Simulation summary

crystal	symmetry	case	method	remark	formation energy [eV/atom]
InTaOBr4	C2	sheet, 1 layer	r2SCAN+rVV10	doubtful: it includes the strain energy of another functional's geometry	-1.52